First-principles data

Within PBE0-D3(BJ)/SMD//B3LYP-D4, Si–O bond scission by the F⁻ ion in water for the SiH2(OH)–OSiH3 cluster model of hydrogen silsesquioxane (HSQ) (associative pathway, 3 additional explicit waters, etchant concentration 1 mol/L) (remark: this method missed its lab check; no saddle was found, so a constrained structure stands in for it) is found to have a Gibbs free energy of TS2 (Si–O bond cleavage) relative to the separated reactants at 25 °C of 57.1 kJ/mol. Within r²SCAN-D4/SMD//B3LYP-D4 with 12 explicit outer waters, the aqueous equilibrium [AuCl(H2O)] + Cl⁻ ⇌ [AuCl2]⁻ + H2O (remark: the same calculation in ωB97M-V/SMD missed its lab check; the method's mean absolute error on like measurements is 1.9 log units) is found to have a log10 of the stability constant at 25 °C of 5.3. Within r²SCAN on r²SCAN+rVV10 geometries, reacted SiH2 (inserted into a surface Si-Si bond) on Si(100)-(2×1), with one H on each dimer atom (coverage 0.85 per nm²) (remark: other products may be lower) is found to have a vacuum-level shift upon adsorption (vs. the adsorbate-free surface) of -0.01 eV. Within r²SCAN ΔSCF on HSE06 geometries, an N atom (bonded to 1 H at 1.01 Å and 2 Si at 1.67 to 1.68 Å; 6.7 Å into the amorphous Si3N4 from the interface) in a stack of SiO2 with an underlying Si3N4 layer (remark: atoms' shifts narrowly missed their lab check; one small model of the interface) is found to have a ΔBE(N 1s) vs. the amorphous Si3N4 interior mean of 0.03 eV. Within HSE06 on r²SCAN geometries, an O atom (neighbours Zn at 1.92 Å (which has 4 O), Zn at 2.01 Å (3 O), Zn at 2.07 Å (4 O), Zn at 2.13 Å (4 O); 2.49 Å from the defect) at an O vacancy (charge 0; the missing O was bonded to 1 In and 3 Zn; nearest metals In at 1.6 Å, Zn at 1.8 Å, Zn at 2.3 Å, Zn at 2.4 Å and Ga at 3.6 Å) in a-InGaZnO (In:Ga:Zn = 1:1:2) (remark: such values missed their lab check; a learned potential made the glass; the sign means little, as η is near 1) is found to have a ¹⁷O quadrupolar coupling constant C_Q of 1.71 MHz and an EFG asymmetry parameter η of 0.89. Within r²SCAN+rVV10, MoO2Cl2 adsorbed on a full inhibitor layer of pinacolborane (bound by HBpin + H* → BC6H12O2* + H2; 1.7 per nm²) on NH2/NH-terminated amorphous Si3N4 (4.3 NH2/nm², 4.3 NH/nm²) (1.16 nm² supercell) (remark: not checked against measurements; one patch of a glass that a learned potential made; the slab has a lower form) is found to have an adsorption energy for molecular (undissociated) adsorption, negative if favorable of -0.91 eV. the gas-phase dissociative ionization e⁻ + HfCp2(OMe)2 → HfCp(OMe)2 + Cp⁺ + 2 e⁻ was studied in r²SCAN-D4//ωB97X-D3(BJ) (remark: not checked against measurements), where its thermochemical threshold Eth(0 K) equals 11.65 eV. Co(CH2CHCH2)(CO)3_ad on the mixed Co–Si termination of CoSi(100) already covered by Si adatoms at an areal density of 14.1 nm⁻² (surface cell area 1.56 nm²) was studied in RPBE//rev-vdW-DF2 (remark: the same calculation in rev-vdW-DF2 missed its lab check on clean surfaces; an adsorbed state may be short-lived; it binds differently on the clean surface), where its shift in adsorption energy vs. the clean surface (positive if weaker) equals 0.46 eV.